Calculated properties

formula  case  method  result
α-quartz SiO2(10-10) with 7.6 vicinal silanols per nm²  C atom (bonded to 3 H and Al; C-Al 1.95 Å) of intact adsorbed AlMe2Cl, coverage 0.76 per nm²  r2SCAN+rVV10  shortest bond length C-H 1.09 Å; longest bond length C-H 1.10 Å; height above the adsorbate-free surface's top heavy atom 2.6 Å
H in place of one N atom 0.8 Å below the N-terminated ε-TaN(10-11) surface  H sits at the side of the vacancy, whose formation is included  rev-vdW-DF2  height of H above the clean surface's top atoms 0.48 Å; displacement of H from the lattice site 2.36 Å; distance from H to the nearest Ta 1.95 Å; Bader charge of H -0.51 e; largest displacement of a host atom 0.14 Å